* Cu2O (Pn-3m, No. 224), substitutional carbon on the copper site (C_Cu), μ_i = μ_i(pure element) for every species: HSE (remark: not checked against measurements) defect formation energy E^f for a mid-gap Fermi level 3.25 eV, stable charge state q at midgap E_F -1 e, defect formation energy ΔH_D,q (q = +2, E_F = E_V) 3.54 eV, defect formation energy ΔH_D,q (q = +1, E_F = E_V) 3.73 eV, defect formation energy ΔH_D,q (q = -1, E_F = E_V) 4.26 eV
* Ga7AlAs8 (F-43m, No. 216), substitutional rhenium on the aluminum site (Re_Al), atomically ordered alloy, each species in equilibrium with its pure elemental phase: r2SCAN with HSE06 band edges (remark: not checked against measurements) defect formation energy E^f for a mid-gap Fermi level 3.45 eV, stable charge state q at midgap E_F 0.00 e
* tetragonal BaTiO3, lithium interstitial (Li_i), μ_i = μ_i(pure element) for every species: rev-vdW-DF2 with HSE06 band edges (remark: the perfect host is probably unstable at 0 K; a lower state may be missing; not checked against measurements) defect formation energy E^f for a mid-gap Fermi level -0.85 eV, stable charge state q at midgap E_F 1 e
* InAl3P4 (P-43m, No. 215), substitutional yttrium on the indium site (Y_In), atomically ordered alloy, each species in equilibrium with its pure elemental phase: HSE (remark: a hybrid suits this metal reservoir poorly; not checked against measurements) defect formation energy E^f for a mid-gap Fermi level -0.95 eV, stable charge state q at midgap E_F 0.00 e, defect formation energy ΔH_D,q (q = 0, E_F = E_V) -0.95 eV
* GaAlSb2 (P-4m2), S on Sb's site, an ordered alloy, with the pure elements as reservoirs: HSE (remark: not checked against measurements) defect formation energy E^f for a mid-gap Fermi level -0.34 eV, stable charge state q at midgap E_F 1 e, defect formation energy ΔH_D,q (q = +1, E_F = E_V) -0.89 eV, defect formation energy ΔH_D,q (q = 0, E_F = E_V) 0.17 eV
* Al2SbAs (P-4m2), Ag on Al's site, an ordered alloy, with the pure elements as reservoirs: HSE (remark: not checked against measurements) defect formation energy E^f for a mid-gap Fermi level 2.13 eV, stable charge state q at midgap E_F -1 e, defect formation energy ΔH_D,q (q = 0, E_F = E_V) 2.27 eV, defect formation energy ΔH_D,q (q = -1, E_F = E_V) 2.80 eV, defect formation energy ΔH_D,q (q = -2, E_F = E_V) 3.77 eV
* c-BP, substitutional manganese on the boron site (Mn_B), μ_i = μ_i(pure element) for every species: r2SCAN with HSE06 band edges (remark: not checked against measurements) defect formation energy E^f for a mid-gap Fermi level 3.02 eV, stable charge state q at midgap E_F 0.00 e
* MgZn3Se4 (P-43m, No. 215), substitutional bismuth on the magnesium site (Bi_Mg), atomically ordered alloy, each species in equilibrium with its pure elemental phase: HSE (remark: not checked against measurements) defect formation energy E^f for a mid-gap Fermi level 3.32 eV, stable charge state q at midgap E_F 1 e, defect formation energy ΔH_D,q (q = +1, E_F = E_V) 2.00 eV, defect formation energy ΔH_D,q (q = 0, E_F = E_V) 4.29 eV
* Al8SbAs7 (F-43m, No. 216), gold interstitial (Au_i), atomically ordered alloy, each species in equilibrium with its pure elemental phase: HSE (remark: a lower state may be missing; not checked against measurements) defect formation energy E^f for a mid-gap Fermi level 1.88 eV, stable charge state q at midgap E_F 1 e, defect formation energy ΔH_D,q (q = +1, E_F = E_V) 1.05 eV, defect formation energy ΔH_D,q (q = -1, E_F = E_V) 3.68 eV
* 2H-MoSe2, substitutional erbium on the molybdenum site (Er_Mo), μ_i = μ_i(pure element) for every species: HSE (remark: a hybrid suits this metal reservoir poorly; the guest's 4f shell is frozen; not checked against measurements) defect formation energy E^f for a mid-gap Fermi level -0.05 eV, stable charge state q at midgap E_F -1 e, defect formation energy ΔH_D,q (q = 0, E_F = E_V) 0.37 eV, defect formation energy ΔH_D,q (q = -1, E_F = E_V) 0.66 eV, defect formation energy ΔH_D,q (q = -2, E_F = E_V) 1.42 eV, defect formation energy ΔH_D,q (q = -3, E_F = E_V) 2.78 eV
* alpha-As2Te3 (C2/m, No. 12), substitutional vanadium on the arsenic site, 4i Wyckoff site, 6 Te neighbours, mean distance 2.87 Å, chemical potentials set to the elemental phases: r2SCAN+rVV10 with HSE06 band edges (remark: not checked against measurements) defect formation energy E^f for a mid-gap Fermi level -1.32 eV, stable charge state q at midgap E_F 0.00 e
* GaAl3P4 (P-43m), Bi on Al's site, an ordered alloy, with the pure elements as reservoirs: r2SCAN with HSE06 band edges (remark: not checked against measurements) defect formation energy E^f for a mid-gap Fermi level 3.27 eV, stable charge state q at midgap E_F 1 e